At the r²SCAN level, ScHf3 (Pmmn) shows an imaginary part of the interband dielectric function at 0.5 eV of 37, an imaginary part of the interband dielectric function at 0.75 eV of 35, an imaginary part of the interband dielectric function at 1 eV of 40, an imaginary part of the interband dielectric function at 1.25 eV of 28, an imaginary part of the interband dielectric function at 1.5 eV of 22 and an imaginary part of the interband dielectric function at 2 eV of 22.
At the r²SCAN level, Rb2LaGaO4 (I-4) shows a VB1–VB2 splitting of 0.00 eV.
According to r2SCAN+U, Ti2V4O9 (P-3c1) has a C11 of 326 GPa, a C12 of 153 GPa, a C13 of 151 GPa, a C33 of 321 GPa, a C44 of 113 GPa and a C14 of -5.4 GPa.
According to r²SCAN, Sr2Ag2TeSF2 (P4mm) has a VB1–VB2 splitting of 0.00 eV.
At the r²SCAN level, K5ThF9 (Cmc21) shows a hole eff. mass (c direction) of 38 m0.
At the r²SCAN level, La2Zn3Ge6 (Cmcm) shows a K0 of 78 GPa.
At the r²SCAN level, Y5ZrRh6 (Immm) shows a Vzz at the Zr nucleus of 0.49 ×10²¹ V/m², a ηQ(Zr) of 0.36, an absolute value of eQV_zz/h at the zirconium nucleus of 2.10 MHz and a highest nuclear quadrupole resonance frequency of zirconium of 0.614 MHz.
According to r2SCAN+rVV10, C6H10N4O4 (P-1) has a m*_DOS (electrons) of 4.2 m0, an effective conduction band density of states (300 K) of 2.2e+20 per cm³, an energy separation between the two lowest conduction bands of 0.19 eV, a density of states effective mass of holes of 26 m0, an effective density of states in the valence band at 300 K of 3.4e+21 per cm³ and a VB1–VB2 splitting of 0.01 eV.
According to r²SCAN, the 99Ru Mössbauer spectrum of Ta2RuPt (I4/mmm) has a Ru isomer shift relative to Ru metal of -0.07 mm/s, an electric quadrupole interaction parameter eQV_zz for ruthenium of -0.05 mm/s, a Vzz at the Ru nucleus of -0.63 ×10²¹ V/m² and a ηQ(Ru) of 0.00.
At the r2SCAN+rVV10 level, TlPbScCl6 (P-31c) shows a m*_DOS (electrons) of 15 m0, an effective conduction band density of states (300 K) of 1.4e+21 per cm³, an energy separation between the two lowest conduction bands of 0.00 eV, a hole effective mass of 1.5 m0, a density of states effective mass of holes of 1.6 m0 and an effective density of states in the valence band at 300 K of 5e+19 per cm³.
At the r²SCAN level, ScPd14In (P4/mmm) shows a ρλ along the worst axis of 14.3 ×10⁻¹⁶ Ω m².
According to r²SCAN, Sr3Ga2TaO9 (P-3m1) has a modulus of rigidity of 90.4 GPa, a modulus of elasticity in tension of 231 GPa, a Poisson's ratio (μ) of 0.28, a crystal density of 6.61 g cm⁻³, a bulk modulus of elasticity of 173 GPa and a universal anisotropy factor AU of 0.00.
According to r²SCAN, Na2UTiO6 (R3) has a ΔEf of -2.95 eV atom⁻¹.
At the r2SCAN+U level, Fe3CrV2(PO4)6 (P1) shows a Fe 3d electron count per atom (filled states) of 5.6, a normalized first moment of the occupied Fe 3d projected density of states about the VBM of -6.16 eV, a Cr 3d electron count per atom (filled states) of 4.0, a normalized first moment of the occupied Cr 3d projected density of states about the VBM of -2.26 eV, a V 3d electron count per atom (filled states) of 3.0 and a normalized first moment of the occupied V 3d projected density of states about the VBM of -2.12 eV.
At the r²SCAN level, Ba2Zn2ClF7 (P21/m) shows a K0 of 65 GPa.
According to r²SCAN, HfZrTi2P2 (I4mm) has a Hf 5d electron count per atom (filled states) of 3.2, a centroid of the occupied Hf 5d PDOS (EF = 0) of -2.66 eV, a Zr 4d electron count per atom (filled states) of 3.2, a centroid of the occupied Zr 4d PDOS (EF = 0) of -2.52 eV, a Ti 3d electron count per atom (filled states) of 3.1 and a centroid of the occupied Ti 3d PDOS (EF = 0) of -1.61 eV.